* cubic C4H12Br4FeP in F-43m, pressurized to 1.5 GPa: DFT (LDA) magnetic moment per atom 0.23 μB/atom